Calculations on dicarbonyl(cyclopentadienyl)(ethyl)ruthenium adsorbed on model ruthenium native oxide, disordered RuO2 on Ru(0001), OH density 3.8 per nm² (1.57 nm² supercell) with r2SCAN+rVV10 (remark: one patch of a glass that a learned potential made) yield a shortest O–H distance between the molecule and the surface (O in the molecule, H in the surface) of 2.25 Å and a net Bader charge on the adsorbed molecule of 0.07 e.